Calculated properties

α-PbO2-type titanium dioxide, (1 0 0) face, slab thickness = 9.2 Å / revPBE (remark: doubtful: it includes the strain energy of another functional's geometry) / γ_surf 0.92 J m⁻² [experiment: TiO2 (rutile, P42/mnm): mean surface energy 2.2 J/m² (anhydrous surface)]
tetragonal NbTaSe₈ (P422), (1 0 0) face, slab thickness = 6.0 Å / LDA / WF 4.75 eV
zinc blende indium antimonide / MACE-MPA-0+D3(BJ) (machine-learned potential) / bulk modulus B_0 45 GPa [experiment: bulk modulus 48 GPa (zincblende, low-temperature limit)]
orthorhombic Cu₂MoTi (Pmn2₁), (0 1 0) face, slab thickness = 9.6 Å / LDA / WF 4.42 eV